DFT results

formula & symmetry & case & method & lattice parameter a [Å] & lattice parameter b [Å] & lattice constant c [Å] & average distance from the impurity site to the 4 nearest atoms [Å] & change in average atomic volume [%] \\
\hline
ordered In$_{0.2}$Ga$_{0.8}$N & No. 8 & Mn atom occupying a Ga lattice site (site 3 of 4), substitution level 1/12 & r2SCAN meta-GGA & 10.75 & 3.261 & 7.998 & 1.983 & 0.306 \\